Computed values

In3Ga5Al2As2Sb8 in Pm
functional: LDA
remark: doubtful: it includes the strain energy of another functional's geometry
energy of mixing ΔE_mix (reference states: In4AlAsSb4 and Ga4AlAsSb4, both in space group R3m): 19.26 meV per atom